Within TM, Al₂Mg₆Sr (P4/mmm) ((001) in-plane biaxial strain of +1.5%) (remark: doubtful) is found to have an electronic density of states near the Fermi level (within about 0.2 eV) of 0.372 states/eV per atom and an E_strained − E_unstrained of 1.939 meV per atom.
Within r²SCAN, TiMnO4 (P21/c) (-1% biaxial strain in the (001) plane) is found to have an electron band mass of 0.63 m_e.
IrLa₂O₅ (I4/m) (at 7.5 GPa) was studied in r²SCAN, where its atomic volume equals 14.1 A^3/atom.
Mo2Ge (P-31m) was studied in r²SCAN, where its theoretical E_g equals 0.00 eV.